How well do first-principles methods describe LuCu2Si2 (I4/mmm)?

Lattice constant c. Calculations give 9.947 Å with r2SCAN and 9.923 Å with PBEsol. In the lab it is 9.995 Å (ThCr2Si2 type, powder, 300 K, X-ray diffraction).

Debye temperature. Calculations give 365.5 K with PET-OMAD-S (machine-learned potential), 423 K with r2SCAN and 412.7 K with PBEsol. Experiment gives 376 K (polycrystal, calorimetric, from low-temperature T^3 term, low-temperature specific heat).

Band gap. Calculations give 0.00 eV with rev-vdW-DF2, 0.00 eV with HSE06, 0.00 eV with r2SCAN, 0.00 eV with r2SCAN+SOC, 0.00 eV with HSEsol+SOC, 0.00 eV with LDA, 0.00 eV with MS2, 0.00 eV with PBE+SOC, 0.00 eV with PBE, 0.00 eV with r2SCAN+rVV10, 0.00 eV with r2SCAN-L, 0.00 eV with PBEsol and 0.00 eV with PBEsol+D3. Measurements give 0 eV (a metal, no gap).

Lattice constant a. Calculations give 3.885 Å with r2SCAN and 3.864 Å with PBEsol. In the lab it is 3.907 Å (ThCr2Si2 type, powder, 300 K, X-ray diffraction).